Simulation summary

Compound	Symmetry	System	Method	Remark	Result
SiO2(101) surface (α-cristobalite) bearing 4.9 OH/nm² as single silanols	-	reaction O-H* + Si(nPr)Cl3 → O-SiCl3* + C3H8 (first ligand exchange), periodic surface cell, 1.63 nm²	rev-vdW-DF2//r2SCAN+rVV10	r2SCAN+rVV10 missed its lab check on barriers	activation energy from the adsorbed state 1.92 eV; E_TS relative to separated reactants 1.40 eV; energy barrier of the reverse surface reaction, from adsorbed products 2.80 eV; maximum uphill energy along the full pathway through desorption, from any state to any later one 1.92 eV
non-crystalline Ga2O3	-	O atom (neighbours Ga at 1.87 Å (which has 4 O), Ga at 1.89 Å (4 O), Ga at 2.14 Å (5 O); 2.82 Å from the defect) at an O vacancy (charge +1; the missing O was bonded to 3 Ga; nearest metals Ga at 1.7 Å, Ga at 2.0 Å, Ga at 2.3 Å, Ga at 3.1 Å and Ga at 3.6 Å)	r²SCAN	not checked against measurements; a learned potential made the glass; this form is never the stable one in HSE06	one-third of the trace of the ¹⁷O hyperfine tensor -71.8 MHz; principal value of A(¹⁷O) with the smallest magnitude -60.2 MHz; principal ¹⁷O HFCC (middle in magnitude) -61.0 MHz; largest-magnitude principal component of the oxygen-17 hyperfine interaction -94.2 MHz
the reaction IrCl2* → IrCl* + Cl* on Ir(111)	-	-	harmonic transition-state theory on RPBE//rev-vdW-DF2	a bond is so stretched that an adsorbate may be little more than its pieces	lg(k_fwd/s⁻¹) at 200 °C 10.9; lg(k_fwd/s⁻¹) at 300 °C 11.2; lg(k_fwd/s⁻¹) at 400 °C 11.4
wurtzite GaN, 180° domain wall, (31-40) wall plane	-	kinked IDB*, kink spacing 3½ cells, migrating by kink motion, -3% biaxial strain perpendicular to the polar axis	r²SCAN	not checked against measurements	domain wall energy per unit area 424.6 mJ/m²; barrier to domain-wall propagation by one step, whole wall moving together 196.2 mJ/m²; polarization change from one side of the DW to the other 292.7 μC cm⁻²
gas-phase dissociation GeH2(iBu) → GeH(iBu) + H	-	-	ωB97M-V//ωB97X-D3(BJ)	not checked against measurements	BDE(0 K) 2.31 eV
zinc-blende SiGe	F-43m	vacancy of Si, an ordered alloy, charge +1, spin 1/2, about C3v symmetry, nucleus: Si with 4 Ge at 2.40 to 2.41 Å, 9.82 Å from the atom with the most spin, mean of 3 alike	DD-PBE0 on HSE06 geometries	sensitive to the k-mesh	local spin population from Voronoi analysis 0.006 electrons
a free-standing (101) film of 8 cation layers cut from polar orthorhombic (Pca21) ZrO2	-	polar axis c, with 1 × (F⁻ added on the positive face and H⁺ added on the negative face) per 37 Å² cell	r2SCAN+rVV10	the same calculation in HSE06 missed its lab check; sensitive to the arrangement of H; the k-mesh can miss a band edge	ionization energy from the bulk VBM at the positive polar surface 6.86 eV; ionization energy (IE) from the bulk VBM at the face with negative polarization charge 6.20 eV
aqueous cleavage of the Si-O bond of Si-OH at a corner of the cube Si8O12, whose other corners bear H (a cluster model of SiO2) by HF with H3O⁺	-	reactants plus 3 explicit H2O, preformed etchant complex conc. 1 M, associative mechanism	B3LYP-D4/C-PCM	this method missed its lab check	Gibbs free energy at 25 °C of the upper point relative to the lower point (points taken from the ωB97M-V barrier) 75.8 kJ mol⁻¹
Mo(110) with one threefold-site O atom per two top-layer Mo atoms (2×1 periodicity)	-	O atom (bonded to C, and to Mo of the surface) of intact adsorbed tricarbonyl(2,3-dimethylbutadiene)ruthenium, coverage 0.89 × 10¹⁴ cm⁻²	PBEsol ΔSCF on r2SCAN+rVV10 geometries	not checked against measurements; at best metastable, as a reacted form is lower	O 1s XPS chemical shift with respect to O bound to C in gas-phase Ru(DMBD)(CO)3, aligned to the vacuum level by adding the adsorbate-free surface's work function -3.14 eV
adsorbate-free Cu(100) surface	-	ordered monolayer of the phosphonic acid C11H25O3P (R-PO(OH)2 → RPO3H* + ½ H2, R = undecyl), grafting density 5.26 molecules/nm², 2 per simulation cell	rev-vdW-DF2	this kind of calculation missed its lab check; such changes were mostly too negative; a proton has passed between the heads, so the equation gives their average form	WF shift vs. uncoated substrate -0.84 eV
the reaction CH3N(C)CHC* → CH3NC* + CHC* on Ni(111)	-	-	r2SCAN+rVV10//rev-vdW-DF2	not checked against measurements	reaction energy for separately adsorbed reactants and products -0.07 eV
pristine AlN(10-10)	-	surface N atom (bonded to 3 Al, and to B of the adsorbate; level with the adsorbate-free surface's top heavy atom) beside reacted BCl3 (split into BCl2 (on Al and N) and Cl (on Al)), coverage 1.08 × 10¹⁴ cm⁻²	r2SCAN on r2SCAN+rVV10 geometries	other products may be lower	Q_Bader of N (ground state) -2.34 e; QTAIM charge of N in the presence of the core hole, including the hole's charge -1.77 e
amorphous In-Ga-Zn oxide (In:Ga:Zn = 10:1:1)	-	Zn atom (bonded to 4 O; to 5 O without the defect; 2.27 Å from the defect) at an O vacancy (charge +2; the missing O was bonded to 3 In and 1 Zn; nearest metals Zn at 2.3 Å, In at 2.3 Å, In at 2.4 Å, In at 2.7 Å and Zn at 3.1 Å)	r²SCAN	not checked against measurements; a learned potential made the glass; without the cell's charged background, about 0.2 eV higher per unit of positive charge; with the core hole its sign may differ	initial-state Zn 1s core-level binding energy shift relative to the Zn average in the defect-free film 0.36 eV; initial-state contribution to the Zn 1s binding energy shift, referenced to the same atom with no defect present 0.56 eV
CH3C adsorbed on Ni-terminated δ-Ni2Si(100) (axes b < a < c)	-	-	RPBE//rev-vdW-DF2	the same calculation in rev-vdW-DF2 missed its lab check	formation energy ΔE_f with respect to gaseous CH4 and H2 2.81 eV
a 5-atom In cluster on graphene	-	unreacted with the surface	rev-vdW-DF2	the same calculation in r2SCAN+rVV10 missed its lab check	energy of the heaped or upright form less the flat-lying form 0.01 eV
a-InGaZnO4 cooled at a rate of 3 × 10¹² K/s	-	Zn atom (bonded to 4 O; 3.11 Å from the defect) at an O vacancy holding two H (charge +2; as one H on metal and a hydroxyl; the missing O was bonded to 2 In, 1 Ga and 1 Zn; nearest metals Ga at 1.9 Å, Zn at 2.1 Å, In at 2.3 Å, In at 2.5 Å and Zn at 3.3 Å)	r²SCAN	not checked against measurements; a learned potential made the glass; without the cell's charged background, about 0.2 eV higher per unit of positive charge; with the core hole its sign may differ	initial-state Zn 1s core-level binding energy shift relative to the Zn average in the defect-free film 0.39 eV; initial-state contribution to the Zn 1s binding energy shift, referenced to the same atom with no defect present 0.42 eV
antiparallel MoSe2-on-WSe2 heterobilayer with AbA BaB stacking	-	site order bottom to top, uppercase = anion, coherently strained layers, symmetric double-gate doping, T_el = 300 K, fixed ions	rev-vdW-DF2	not checked against measurements; rough if the carriers fill a light pocket	electron chemical potential referenced to the valence band maximum (VBM) at a hole density p_2D = 3×10¹³ cm⁻² -41 meV; electron chemical potential referenced to the valence band maximum (VBM) at a hole density p_2D = 1×10¹³ cm⁻² 6 meV; electron chemical potential referenced to the valence band maximum (VBM) at a hole density p_2D = 0.3×10¹³ cm⁻² 43 meV; Fermi level (CBM set to zero) when doped with 0.3×10¹³ electrons per square centimetre -70 meV; Fermi level (CBM set to zero) when doped with 1×10¹³ electrons per square centimetre -37 meV; Fermi level (CBM set to zero) when doped with 3×10¹³ electrons per square centimetre -2 meV
wurtzite CoO(0001) with 5.7 bridging OH per nm² (a model of cobalt's native oxide)	-	reaction C6H6N* + H2O → aniline + OH* at a full inhibitor layer of aniline (bound by aniline + OH* → C6H6N* + H2O; 3.6 per nm²), 1.40 nm² cell, gas at 10 Pa	transition-state theory on rev-vdW-DF2//r2SCAN+rVV10	r2SCAN+rVV10 missed its lab check on layers' densities and losses; this method nearly closes the oxide's gap	E_a,des of the gaseous product at 250 °C (Arrhenius) 0.86 eV; log10 k in s⁻¹ for the product desorption step at 250 °C 10.4; lg of the reactive collision probability at the surface at 250 °C -2.0
cubic ZrN	#225	vacancies created by randomly removing N atoms, mean over directions with stationary atoms, defect-to-lattice-site ratio 12.0:100, or 24% of the nitrogen positions	r2SCAN + Kubo-Greenwood on PBEsol geometries	not checked against measurements	electrical resistivity in the T → 0 limit 138 uOhm cm; residual resistivity per unit defect concentration 11 μΩ cm per % of sites
amorphous In-Ga-Zn oxide (In:Ga:Zn = 1:1:2)	-	O atom (neighbours Ga at 1.82 Å (which has 4 O), Zn at 1.90 Å (5 O), Zn at 2.03 Å (4 O), Zn at 2.22 Å (5 O)), defect-free, quenched sample 4	r²SCAN	not checked against measurements; a learned potential made the glass	initial-state O 1s core-level binding energy shift relative to the O average in the defect-free film -0.54 eV
polar orthorhombic (Pca21) Hf0.5Zr0.5O2 with Eu on 6.25% of the cation sites and compensating vacancies on 1.56% of the O sites	-	stress-free, one quasi-random Hf15Zr15Eu2O63 cell	PBEsol	-	mean strain-clamped static permittivity, electronic plus ionic 24.5; low-frequency dielectric constant along [100], the long axis, at constant strain 21.3; ε_b at fixed strain (static) 26.2; polar-axis (c) static dielectric constant, strain-clamped 25.9
beta-Si3N4	-	silicon antisite on the nitrogen site next to an interstitial hydrogen atom, charge +1, spin 1/2, on the N site with 3 Si at a mean 1.74 Å, about Cs symmetry, nucleus: Si with 3 N at 1.72 to 1.75 Å and 1 Si at 2.19 Å, 2.19 Å from the atom with the most spin, mean of 2 alike	PBEsol on HSE06 geometries	this charge is never the stable one; the isotropic part lacks core polarization	isotropic part of the ²⁹Si hyperfine tensor -22.5 MHz; A_dip(²⁹Si) (A∥ = A_iso + 2A_dip) -4.09 MHz
amorphous InGaZnO_x (In/Ga/Zn molar ratio 1/3/6)	-	O atom (bonded to 1 Ga and 3 Zn; 2.76 Å from the defect) at an O vacancy (charge 0; the missing O was bonded to 2 Ga and 1 Zn; nearest metals Ga at 1.3 Å, Ga at 1.7 Å, Zn at 2.3 Å, Ga at 3.1 Å and Zn at 3.1 Å)	HSE06 on r2SCAN geometries	such values missed their lab check; a learned potential made the glass	nuclear quadrupole coupling constant C_Q of ¹⁷O 2.32 MHz
Si3H8 adsorbate on CoSi2(111), Si-terminated	-	-	r2SCAN+rVV10//rev-vdW-DF2	the same calculation in rev-vdW-DF2 missed its lab check; an adsorbed state has a lower form, perhaps behind a barrier	adsorption energy, with more negative values meaning stronger binding -0.50 eV; formation energy ΔE_f with respect to gaseous SiH4 and H2 -0.31 eV